Calculated properties

[r2SCAN+SOC] ZnHgLi2F6 (#146): spin splitting ΔE_VB = 6 meV, valence-band spin-splitting strength α_v = 0.09 eV Å, conduction-band spin splitting = 0.00 meV
[r2SCAN shifted to the HSE06 gap] In2Cu2O5 (#33): theoretical energy difference ΔE (absorption onset minus band gap) = 0.41 eV, direct absorption onset at α = 10 μm⁻¹ = 3.21 eV, linear absorption coefficient (direct transitions, 589 nm) = 0.00 per μm, η_max of an ideal 0.5 μm thick solar cell (direct transitions only) = 5.3 %